DFT results

crystal & symmetry & functional & result \\
\hline
Rb3ScV2O8 & P-3m1 & DD-r2SCANH with spin-orbit coupling & bandgap difference (lowest direct − fundamental, DD-r2SCANH) 0.11 eV \\
BeP$_4$Si$_2$Zn & C2 & r2SCAN & theoretical minimum direct band gap 1.53 eV \\